First-principles data

Ba3ErRu2O9 (P63/mmc)
functional: r²SCAN and HSE06
strongest infrared line: 604 cm-1
strongest infrared line's intensity: 4148 km/mol
total infrared intensity: 16530 km/mol
highest polar longitudinal frequency: 733 cm-1

rhombohedral Mn3Mg2O8 (R-3m)
functional: r²SCAN+U and HSE06
electronic permittivity: 5.10
ionic permittivity: 7.93
refractive index: 2.26
birefringence: 0.496
reflectance below the gap: 0.149
electronic polarisability: 18.2 Å³ per formula unit

delafossite CuInO2 (R-3m)
functional: HSE06 + spin-orbit coupling
undoped Seebeck coefficient (a, 900 K): -476 μV/K
undoped Seebeck coefficient (c, 900 K): -878 μV/K

orthorhombic AlInSeS2 (Cmc2_1), free holes
functional: HSE06 + spin-orbit coupling
Seebeck coefficient at 900 K (doping 1e+18 per cm³): 763 μV/K
Seebeck coefficient at 900 K (doping 1e+19 per cm³): 564 μV/K
Seebeck coefficient at 900 K (doping 1e+20 per cm³): 367 μV/K
Seebeck coefficient at 900 K (doping 1e+21 per cm³): 180 μV/K